Computed values

HfPt₂Se₃Te₃ (Cm, monoclinic), Cl dopant on a Te site (Cl_Te) (site 3 of 3), 1 of 12 replaced
functional: r2SCAN+D3(BJ)
cell length a: 19.42 angstrom
b: 3.806 angstrom
c lattice constant: 6.095 angstrom
volumetric strain based on volume per atom: -1.432 %

TiVSn2Se8 (P1), As substituting for Se (site 6 of 8), 1 in 16
functional: rVV10
cell length a: 3.864 angstrom
b: 6.724 angstrom
c lattice constant: 12.38 angstrom
average bond length at the dopant site (3 nearest neighbors): 2.649 angstrom
volumetric strain based on volume per atom: 2.385 %

Sc₃Cu (Pnma, orthorhombic), Zn dopant on a Cu site (Zn_Cu), 1 of 8 replaced
functional: r2SCAN
cell length a: 6.261 angstrom
b: 8.822 angstrom
c lattice constant: 6.080 angstrom
average bond length at the dopant site (8 nearest neighbors): 2.885 angstrom
volumetric strain based on volume per atom: 0.430 %

Ta₄Mo₃ (I4/mmm, tetragonal), Hf dopant on a Ta site (Hf_Ta) (14-fold site), 1 of 20 replaced
functional: r2SCAN
cell length a: 3.230 angstrom
c lattice constant: 22.68 angstrom
average bond length at the dopant site (14 nearest neighbors): 3.021 angstrom
volumetric strain based on volume per atom: 0.527 %

KB2SbO6 (R-3)
functional: r2SCAN
cell length a: 4.886 angstrom
c lattice constant: 18.23 angstrom

InGaSTe (P-6m2), P substituting for Te, 1 in 8
functional: r2SCAN+D3(BJ)
cell length a: 3.886 angstrom
c lattice constant: 16.88 angstrom
average bond length at the dopant site (3 nearest neighbors): 2.488 angstrom
volumetric strain based on volume per atom: -2.559 %

Tl₂InBiBr₆ (R3, rhombohedral)
functional: r2SCAN
cell length a: 8.124 angstrom
c lattice constant: 20.63 angstrom

TiPdGe (P6̄2m, hexagonal), Nb dopant on a Pd site (Nb_Pd), doped with 16.7% niobium
functional: r2SCAN
cell length a: 6.790 angstrom
c lattice constant: 3.550 angstrom
average bond length at the dopant site (4 nearest neighbors): 2.603 angstrom
volumetric strain based on volume per atom: 1.236 %

rhombohedral SrUO₄, S dopant on an O site (S_O) (10-fold site), doped with 2.08% sulfur
functional: r2SCAN
cell length a: 3.976 angstrom
c lattice constant: 18.45 angstrom
average bond length at the dopant site (10 nearest neighbors): 2.730 angstrom
volumetric strain based on volume per atom: 2.231 %

δ-MoN (P63mc), Pd substituting for Mo (site 1 of 2), 1 in 16
functional: r2SCAN
cell length a: 5.762 angstrom
c lattice constant: 5.646 angstrom
volumetric strain based on volume per atom: 1.000 %

Sr₂Ag₃AlSn₄ (C222, orthorhombic), Eu dopant on a Sr site (Eu_Sr), 1 of 6 replaced
functional: PBEsol
cell length a: 6.324 angstrom
b: 6.343 angstrom
c lattice constant: 12.15 angstrom
average bond length at the dopant site (16 nearest neighbors): 3.595 angstrom
volumetric strain based on volume per atom: -0.539 %

fluorite-type PtSn₂, Lu dopant on a Sn site (Lu_Sn), 1 of 16 replaced
functional: r2SCAN
cell length a: 6.479 angstrom
average bond length at the dopant site (4 nearest neighbors): 2.802 angstrom
volumetric strain based on volume per atom: -0.066 %

SnGe₂SiSe₈ (P4̄, tetragonal), As dopant on a Se site (As_Se) (next to 1 Ge and 1 Si), 1 of 16 replaced
functional: r2SCAN
cell length a: 5.906 angstrom
c lattice constant: 9.843 angstrom
average bond length at the dopant site (2 nearest neighbors): 2.406 angstrom
volumetric strain based on volume per atom: -0.909 %

BiAs2S4 (P1)
functional: r2SCAN
cell length a: 7.108 angstrom
b: 7.513 angstrom
c lattice constant: 8.022 angstrom

KBe2BO3F2 (R32), Ba substituting for K, 1 in 4
functional: r2SCAN
cell length a: 4.436 angstrom
c lattice constant: 19.25 angstrom
volumetric strain based on volume per atom: 4.787 %

Cd₃S₂Te (Fdd2, orthorhombic), Cl dopant on a S site (Cl_S) (site 3 of 3), 1 of 8 replaced
functional: r2SCAN
cell length a: 8.671 angstrom
b: 26.13 angstrom
c lattice constant: 12.33 angstrom
average bond length at the dopant site (4 nearest neighbors): 2.814 angstrom
volumetric strain based on volume per atom: 2.781 %

Ag₂Zn₃Ga₂ (C2/m, monoclinic)
functional: r2SCAN
cell length a: 8.597 angstrom
b: 3.802 angstrom
c lattice constant: 6.914 angstrom
volumetric mass density: 8.107 g/cm3
nearest-neighbor distance averaged over all atoms: 2.664 angstrom
cell angle beta (conventional cell): 91.84 deg

LiGaI₄ (I4̄, tetragonal), Al dopant on a Ga site (Al_Ga), 1 of 5 replaced
functional: HSE06
cell length a: 6.796 angstrom
c lattice constant: 11.32 angstrom
average bond length at the dopant site (4 nearest neighbors): 2.551 angstrom
volumetric strain based on volume per atom: 1.465 %

CaGa₄O₇ (C2/c, monoclinic)
functional: r2SCAN
cell length a: 13.11 angstrom
b: 9.120 angstrom
c lattice constant: 5.617 angstrom
cell angle beta (conventional cell): 104.8 deg

GeSi₂C₂Sn (P6₃mc, hexagonal), As dopant on a Sn site (As_Sn), 1 of 8 replaced
functional: r2SCAN
cell length a: 3.491 angstrom
c lattice constant: 17.55 angstrom
average bond length at the dopant site (4 nearest neighbors): 2.028 angstrom
volumetric strain based on volume per atom: -0.876 %

Ta4GaP (P4/mcc), Al substituting for Ga, 1 in 4
functional: r2SCAN
cell length a: 6.148 angstrom
c lattice constant: 5.125 angstrom
average bond length at the dopant site (10 nearest neighbors): 2.684 angstrom
volumetric strain based on volume per atom: 0.219 %

ScGaAl₂N₄ (Cmmm, orthorhombic)
functional: r2SCAN
cell length a: 5.957 angstrom
b: 8.424 angstrom
c lattice constant: 3.002 angstrom

Hf₂TiS₄Se₂ (P3̄m1, trigonal), Br dopant on a Se site (Br_Se), 1 of 8 replaced
functional: r2SCAN+D3(BJ)
cell length a: 3.591 angstrom
c lattice constant: 17.79 angstrom
average bond length at the dopant site (3 nearest neighbors): 2.748 angstrom
volumetric strain based on volume per atom: -0.189 %

Cd5ZnTe6 (R3)
functional: r2SCAN
cell length a: 7.926 angstrom
c lattice constant: 22.53 angstrom

PtPd3Sb (C2/m)
functional: PBEsol
cell length a: 9.022 angstrom
b: 4.059 angstrom
c lattice constant: 8.737 angstrom

FeVO₄ (I4̄m2, tetragonal), N dopant on an O site (N_O), 1 of 16 replaced
functional: PBEsol
cell length a: 5.737 angstrom
c lattice constant: 8.002 angstrom
average bond length at the dopant site (2 nearest neighbors): 1.716 angstrom
volumetric strain based on volume per atom: -2.953 %

ZnSiPAs (I2₁2₁2₁, orthorhombic)
functional: r2SCAN
cell length a: 5.471 angstrom
b: 5.510 angstrom
c lattice constant: 10.69 angstrom

Cu2CdGeTe4 (I-42m), Ti substituting for Cu, 1 in 8
functional: r2SCAN
cell length a: 6.225 angstrom
c lattice constant: 12.14 angstrom
average bond length at the dopant site (4 nearest neighbors): 2.726 angstrom
volumetric strain based on volume per atom: 2.578 %

SrSnO₃ (Imma, orthorhombic), Ba dopant on a Sr site (Ba_Sr), doped with 12.5% barium
functional: r2SCAN
cell length a: 5.743 angstrom
b: 8.090 angstrom
c lattice constant: 5.787 angstrom
average bond length at the dopant site (5 nearest neighbors): 2.708 angstrom
volumetric strain based on volume per atom: 0.823 %

Cd₄STe₃ (Cm, monoclinic)
functional: PBEsol
cell length a: 7.719 angstrom
b: 4.467 angstrom
c lattice constant: 14.80 angstrom
volumetric mass density: 5.713 g/cm3
nearest-neighbor distance averaged over all atoms: 2.692 angstrom
average bond length from S to its 4 closest atoms: 2.616 angstrom

B2 MnPd (Pm-3m), Ag substituting for Mn, 12.5% Ag
functional: r2SCAN
remark: not the ground state
cell length a: 3.118 angstrom
average bond length at the dopant site (8 nearest neighbors): 2.747 angstrom
volumetric strain based on volume per atom: 0.818 %

Sc₈InS₄ (I4/m, tetragonal)
functional: r2SCAN
cell length a: 12.18 angstrom
c lattice constant: 3.625 angstrom
volumetric mass density: 3.723 g/cm3
nearest-neighbor distance averaged over all atoms: 2.558 angstrom
minimum interatomic distance: 2.489 angstrom